When an O atom (bonded to 2 In and 2 Ga; to 2 In and 1 Ga without the defect; 2.92 Å from the defect) at interstitial H (charge -1; as H on metal; nearest metals In at 1.8 Å, Ga at 2.7 Å, Zn at 2.9 Å, Ga at 2.9 Å and In at 2.9 Å) in a-InGaZnO4 (cooling rate 3 K/ps) is calculated with LAK on r2SCAN geometries (remark: such values missed their lab check; a learned potential made the glass; usually not the lowest form at this charge; includes a lasting rearrangement of the glass), the ¹⁷O quadrupole coupling constant (C_Q) is -3.56 MHz.
When an O atom (bonded to 1 In, 1 Ga and 1 Zn; to 1 In, 1 Ga and 2 Zn without the defect; 2.84 Å from the defect) at an O vacancy (charge +2; the missing O was bonded to 1 In and 3 Zn; nearest metals In at 2.1 Å, Zn at 2.3 Å, Zn at 2.5 Å, Zn at 2.8 Å and Ga at 3.4 Å) in non-crystalline In–Ga–Zn oxide with [In]:[Ga]:[Zn] = 1:1:2 is calculated with HSE06 on r2SCAN geometries (remark: such values missed their lab check; a learned potential made the glass), the ¹⁷O quadrupole coupling constant (C_Q) is 6.03 MHz.
We ran LAK on r2SCAN geometries on an O atom (bonded to 3 Ga; 3.22 Å from the defect) at interstitial H (charge -1; as a hydroxyl; nearest metals Ga at 2.5 Å, Ga at 2.6 Å, Ga at 2.6 Å, Ga at 2.7 Å and Ga at 3.0 Å) in amorphous Ga2O3 (remark: such values missed their lab check; a learned potential made the glass; metals trap two of the electrons, and in HSE06 such forms are almost never as stable as charge +1) and found that its ¹⁷O quadrupole coupling constant (C_Q) is 5.31 MHz.
We ran HSE06 on r2SCAN geometries on an O atom (bonded to 3 In; 2.48 Å from the defect) at an O vacancy (charge +2; the missing O was bonded to 3 In and 1 Zn; nearest metals In at 2.4 Å, In at 2.4 Å, In at 2.4 Å, Zn at 2.9 Å and In at 3.2 Å) in non-crystalline In–Ga–Zn oxide with [In]:[Ga]:[Zn] = 3:1:2 (remark: such values missed their lab check; a learned potential made the glass) and found that its ¹⁷O quadrupole coupling constant (C_Q) is 6.90 MHz.
When an O atom (bonded to 4 In at 2.08 to 2.38 Å) in amorphous In-Ga oxide (In:Ga = 3:1) (defect-free, quenched sample 3) is calculated with r²SCAN (remark: such values missed their lab check; a learned potential made the glass), the ¹⁷O quadrupole coupling constant (C_Q) is 3.34 MHz and the quadrupole asymmetry parameter η is 0.28.
When an O atom (bonded to 1 Ga and 2 Zn; 2.77 Å from the defect) at an O vacancy (charge +2; the missing O was bonded to 2 In and 1 Zn; nearest metals In at 2.1 Å, In at 2.4 Å, Zn at 2.7 Å, Ga at 3.1 Å and Zn at 3.4 Å) in non-crystalline In–Ga–Zn oxide with [In]:[Ga]:[Zn] = 2:1:2 is calculated with LAK on r2SCAN geometries (remark: such values missed their lab check; a learned potential made the glass), the ¹⁷O quadrupole coupling constant (C_Q) is 4.37 MHz.
We ran r²SCAN on an O atom (bonded to 3 In; to 2 In and 1 Zn without the defect; 2.65 Å from the defect) at interstitial H (charge -1; as H on metal; nearest metals Zn at 1.6 Å, Zn at 1.7 Å, In at 2.6 Å, In at 2.7 Å and In at 3.5 Å) in non-crystalline In–Ga–Zn oxide with [In]:[Ga]:[Zn] = 3:1:1 (remark: such values missed their lab check; a learned potential made the glass; usually not the lowest form at this charge; includes a lasting rearrangement of the glass) and found that its ¹⁷O quadrupole coupling constant (C_Q) is 5.13 MHz and its quadrupole asymmetry parameter η is 0.35.
When an O atom (neighbours Ga at 1.91 Å (which has 4 O), In at 2.14 Å (5 O), In at 2.14 Å (5 O), Zn at 2.43 Å (4 O); 2.69 Å from the defect) at an O vacancy holding one H (charge -1; as H on metal; the missing O was bonded to 1 In and 2 Ga; nearest metals Ga at 1.5 Å, Ga at 1.7 Å, In at 2.7 Å, Zn at 3.1 Å and In at 3.5 Å) in non-crystalline In–Ga–Zn oxide with [In]:[Ga]:[Zn] = 1:3:2 is calculated with r²SCAN (remark: such values missed their lab check; a learned potential made the glass; metals trap two of the electrons, and in HSE06 such forms are almost never as stable as charge +1), the ¹⁷O quadrupole coupling constant (C_Q) is 2.23 MHz and the quadrupole asymmetry parameter η is 0.17.